Computed values

formula & symmetry & method & volume [Å³ per atom] \\
\hline
trigonal LaGaSn & P3m1, No. 156 & DFT (r2SCAN) & 27.1 \\
cubic NiBe$_{3}$ & Fm$\bar{3}$m, No. 225 & DFT (r2SCAN) & 8.3 \\
tetragonal Mg$_{2}$Rh$_{5}$H$_{11}$ & I$\bar{4}$m2, No. 119 & DFT (r2SCAN) & 8.8 \\
cubic Lu$_{2}$IrIn & Fm$\bar{3}$m, No. 225 & DFT (r2SCAN) & 21.2 \\